Simulation summary

The Mg_Al defect in ScAl7N8 (Cm) (ordered-alloy cell, site 2a, N coordination number 4, mean distance to these N atoms 1.91 Å, with elemental reference states as the atomic chemical potentials) was studied in HSE06 (remark: not checked against measurements), where its formation energy with Fermi level in mid gap equals 1.69 eV, its most stable charge with Fermi level in mid gap equals -1 e, its formation energy with Fermi level at valence band top (charge 0) equals 3.59 eV and its formation energy with Fermi level at valence band top (charge -1) equals 4.38 eV.
Within HSE06, the Ta_i defect in monoclinic HfO2 (atoms exchanged with reservoirs of the pure elements) (remark: a lower state may be missing; a hybrid suits this metal reservoir poorly; not checked against measurements) is found to have a formation energy with Fermi level in mid gap of 3.06 eV, a most stable charge with Fermi level in mid gap of 4 e, a formation energy with Fermi level at valence band top (charge +4) of -8.31 eV, a formation energy with Fermi level at valence band top (charge +3) of -5.26 eV, a formation energy with Fermi level at valence band top (charge +2) of -1.91 eV and a formation energy with Fermi level at valence band top (charge +1) of 2.20 eV.
Within r2SCAN with HSE06 band edges, the W_i defect in B4C (Cm) (dopant-favourable growth limit, μ_W − μ_W(elemental) = -0.78 eV) (remark: a lower state may be missing; not checked against measurements) is found to have a formation energy with Fermi level in mid gap of 8.73 eV.
Within r2SCAN+rVV10 with HSE06 band edges, the Fe_i defect in 2H-MoS2 (atoms exchanged with reservoirs of the pure elements) (remark: a lower state may be missing; not checked against measurements) is found to have a formation energy with Fermi level in mid gap of 1.61 eV and a most stable charge with Fermi level in mid gap of 1 e.
The Mn_i defect in 2H-WS2 (atoms exchanged with reservoirs of the pure elements) was studied in r2SCAN+rVV10 with HSE06 band edges (remark: a lower state may be missing; not checked against measurements), where its formation energy with Fermi level in mid gap equals 1.48 eV and its most stable charge with Fermi level in mid gap equals 2 e.
The Co_i defect in zinc-blende InP (F-43m) (atoms exchanged with reservoirs of the pure elements) was studied in r2SCAN+rVV10 with HSE06 band edges (remark: a lower state may be missing; not checked against measurements), where its formation energy with Fermi level in mid gap equals 1.61 eV and its most stable charge with Fermi level in mid gap equals 1 e.
Within HSE06, the Cr_i defect in cuprite Cu2O (atoms exchanged with reservoirs of the pure elements) (remark: a lower state may be missing; the guest may have taken a host atom's site; a hybrid suits this metal reservoir poorly; not checked against measurements) is found to have a formation energy with Fermi level in mid gap of 1.85 eV, a most stable charge with Fermi level in mid gap of 1 e, a formation energy with Fermi level at valence band top (charge +2) of 0.48 eV and a formation energy with Fermi level at valence band top (charge +1) of 0.83 eV.
Within rev-vdW-DF2 with HSE06 band edges, the B_Ti defect in anatase (TiO2) (atoms exchanged with reservoirs of the pure elements) (remark: not checked against measurements) is found to have a formation energy with Fermi level in mid gap of 4.88 eV and a most stable charge with Fermi level in mid gap of -1 e.
The Ru_Al defect in zinc-blende AlAs (atoms exchanged with reservoirs of the pure elements) was studied in r2SCAN with HSE06 band edges (remark: not checked against measurements), where its formation energy with Fermi level in mid gap equals 2.96 eV and its most stable charge with Fermi level in mid gap equals 0.00 e.
Within r2SCAN with HSE06 band edges, the Ni_Zn defect in zinc-blende ZnSe (F-43m) (atoms exchanged with reservoirs of the pure elements) (remark: not checked against measurements) is found to have a formation energy with Fermi level in mid gap of 1.44 eV and a most stable charge with Fermi level in mid gap of 0.00 e.
The P_Sb defect in zinc-blende AlSb (atoms exchanged with reservoirs of the pure elements) was studied in rev-vdW-DF2 with HSE06 band edges (remark: not checked against measurements), where its formation energy with Fermi level in mid gap equals -0.70 eV and its most stable charge with Fermi level in mid gap equals 0.00 e.
Within HSE06, the Ti_Li defect in ferroelectric LiTaO3 (R3c) (atoms exchanged with reservoirs of the pure elements) (remark: a hybrid suits this metal reservoir poorly; not checked against measurements) is found to have a formation energy with Fermi level in mid gap of -3.84 eV, a most stable charge with Fermi level in mid gap of 3 e, a formation energy with Fermi level at valence band top (charge +3) of -12.07 eV, a formation energy with Fermi level at valence band top (charge +2) of -8.36 eV, a formation energy with Fermi level at valence band top (charge +1) of -3.62 eV and a formation energy with Fermi level at valence band top (charge 0) of 1.50 eV.
Interstitial Ru in CaF2 (Fm-3m) (with the pure elements as reservoirs) was studied in HSE06 (remark: a lower state may be missing; a hybrid suits this metal reservoir poorly; not checked against measurements), where its formation energy with Fermi level in mid gap equals 4.90 eV, its most stable charge with Fermi level in mid gap equals 1 e, its formation energy with Fermi level at valence band top (charge +4) equals -8.42 eV, its formation energy with Fermi level at valence band top (charge +3) equals -7.20 eV, its formation energy with Fermi level at valence band top (charge +2) equals -4.02 eV and its formation energy with Fermi level at valence band top (charge +1) equals 0.18 eV.
The Sb_Ga defect in beta-Ga2O3 (4i Wyckoff site, 6 O neighbours, mean distance 2.00 Å, chemical potentials set to the elemental phases) was studied in r2SCAN with HSE06 band edges (remark: not checked against measurements), where its formation energy with Fermi level in mid gap equals 1.14 eV and its most stable charge with Fermi level in mid gap equals 2 e.
The Y_Si defect in diamond cubic Si (Fd-3m) (atoms exchanged with reservoirs of the pure elements) was studied in r2SCAN with HSE06 band edges (remark: not converged with the cell's size; not checked against measurements), where its formation energy with Fermi level in mid gap equals 2.40 eV and its most stable charge with Fermi level in mid gap equals 0.00 e.
The O_i defect in 2H-AlN (atoms exchanged with reservoirs of the pure elements) was studied in HSE06 (remark: a lower state may be missing; not checked against measurements), where its formation energy with Fermi level in mid gap equals 1.47 eV, its most stable charge with Fermi level in mid gap equals 0.00 e, its formation energy with Fermi level at valence band top (charge +1) equals 0.37 eV, its formation energy with Fermi level at valence band top (charge 0) equals 1.47 eV and its formation energy with Fermi level at valence band top (charge -2) equals 8.08 eV.
The S_O defect in sapphire (Al2O3) (atoms exchanged with reservoirs of the pure elements) was studied in HSE06 (remark: not checked against measurements), where its formation energy with Fermi level in mid gap equals 6.72 eV, its most stable charge with Fermi level in mid gap equals 0.00 e, its formation energy with Fermi level at valence band top (charge +4) equals 0.71 eV, its formation energy with Fermi level at valence band top (charge +2) equals 3.11 eV and its formation energy with Fermi level at valence band top (charge 0) equals 6.72 eV.
Within HSE06, the Re_Zr defect in ferroelectric orthorhombic ZrO2 (atoms exchanged with reservoirs of the pure elements) (remark: a hybrid suits this metal reservoir poorly; not checked against measurements) is found to have a formation energy with Fermi level in mid gap of 7.42 eV, a most stable charge with Fermi level in mid gap of 1 e, a formation energy with Fermi level at valence band top (charge +3) of 0.73 eV, a formation energy with Fermi level at valence band top (charge +2) of 2.69 eV, a formation energy with Fermi level at valence band top (charge +1) of 4.66 eV and a formation energy with Fermi level at valence band top (charge 0) of 7.62 eV.
Within rev-vdW-DF2 with HSE06 band edges, the P_Sb defect in zinc-blende InSb (atoms exchanged with reservoirs of the pure elements) (remark: an unsure finite-size correction; not checked against measurements) is found to have a formation energy with Fermi level in mid gap of -0.17 eV and a most stable charge with Fermi level in mid gap of 0.00 e.
Within r2SCAN+rVV10 with HSE06 band edges, the Ge_S defect in greenockite (CdS) (atoms exchanged with reservoirs of the pure elements) (remark: not checked against measurements) is found to have a formation energy with Fermi level in mid gap of 4.11 eV and a most stable charge with Fermi level in mid gap of 0.00 e.
The O_N defect in InAl7N8 (Cm) (ordered alloy, site 4b, coordination 3 Al + 1 In, mean host bond length 1.92 Å, pure-element chemical potentials) was studied in r2SCAN with HSE06 band edges (remark: not checked against measurements), where its formation energy with Fermi level in mid gap equals -2.75 eV and its most stable charge with Fermi level in mid gap equals 1 e.
Within HSE06, the Si_i defect in cubic ZnTe (atoms exchanged with reservoirs of the pure elements) (remark: a lower state may be missing; not checked against measurements) is found to have a formation energy with Fermi level in mid gap of 4.10 eV, a most stable charge with Fermi level in mid gap of 2 e, a formation energy with Fermi level at valence band top (charge +2) of 1.78 eV and a formation energy with Fermi level at valence band top (charge 0) of 4.17 eV.
The S_Ge defect in diamond-cubic Ge (dopant-favourable growth limit, (Δμ_S, Δμ_Ge) = (-0.6, 0) eV with respect to the elements) was studied in r2SCAN with HSE06 band edges (remark: an unsure finite-size correction; not checked against measurements), where its formation energy with Fermi level in mid gap equals 2.08 eV.
Cu on Hf's site in HfZrO4 (P21) (an ordered alloy, with the pure elements as reservoirs) was studied in rev-vdW-DF2 with HSE06 band edges (remark: not checked against measurements), where its formation energy with Fermi level in mid gap equals 9.05 eV and its most stable charge with Fermi level in mid gap equals -2 e.
Within rev-vdW-DF2 with HSE06 band edges, the F_Te defect in α-As2Te3 (4i Wyckoff site, 3 As neighbours, mean distance 2.82 Å, chemical potentials set to the elemental phases) (remark: not checked against measurements) is found to have a formation energy with Fermi level in mid gap of -2.06 eV and a most stable charge with Fermi level in mid gap of 1 e.
The As_O defect in sinoite (Si2ON2) (atoms exchanged with reservoirs of the pure elements) was studied in r2SCAN with HSE06 band edges (remark: not converged with the cell's size; not checked against measurements), where its formation energy with Fermi level in mid gap equals 7.28 eV and its most stable charge with Fermi level in mid gap equals -1 e.
Within rev-vdW-DF2 with HSE06 band edges, the Cl_i defect in sellaite (MgF2) (atoms exchanged with reservoirs of the pure elements) (remark: a lower state may be missing; not checked against measurements) is found to have a formation energy with Fermi level in mid gap of 3.33 eV and a most stable charge with Fermi level in mid gap of -1 e.
Within HSE06, the Gd_C defect in diamond (C) (atoms exchanged with reservoirs of the pure elements) (remark: not converged with the cell's size; the guest's 4f shell is frozen; not checked against measurements) is found to have a formation energy with Fermi level in mid gap of 17.48 eV, a most stable charge with Fermi level in mid gap of -1 e, a formation energy with Fermi level at valence band top (charge +2) of 16.42 eV, a formation energy with Fermi level at valence band top (charge +1) of 16.72 eV, a formation energy with Fermi level at valence band top (charge 0) of 17.84 eV and a formation energy with Fermi level at valence band top (charge -1) of 20.12 eV.
B on Ge's site in rutile GeO2 (P42/mnm) (with the pure elements as reservoirs) was studied in r2SCAN with HSE06 band edges (remark: not checked against measurements), where its formation energy with Fermi level in mid gap equals 1.93 eV and its most stable charge with Fermi level in mid gap equals -1 e.
Within rev-vdW-DF2 with HSE06 band edges, Y on In's site in bixbyite In2O3 (Ia-3) (on the 24d site with 6 O neighbours at a mean 2.19 Å, with the pure elements as reservoirs) (remark: not checked against measurements) is found to have a formation energy with Fermi level in mid gap of -4.74 eV and a most stable charge with Fermi level in mid gap of 0.00 e.
Within HSE06, the H_O defect in cubic perovskite SrTiO3 (atoms exchanged with reservoirs of the pure elements) (remark: not checked against measurements) is found to have a formation energy with Fermi level in mid gap of 2.54 eV, a most stable charge with Fermi level in mid gap of 1 e and a formation energy with Fermi level at valence band top (charge +1) of 0.87 eV.
Within HSE06, the Cr_Pb defect in tetragonal perovskite PbTiO3 (atoms exchanged with reservoirs of the pure elements) (remark: a hybrid suits this metal reservoir poorly; not checked against measurements) is found to have a formation energy with Fermi level in mid gap of -1.18 eV, a most stable charge with Fermi level in mid gap of 0.00 e, a formation energy with Fermi level at valence band top (charge +3) of -3.93 eV, a formation energy with Fermi level at valence band top (charge +1) of -2.41 eV and a formation energy with Fermi level at valence band top (charge 0) of -1.18 eV.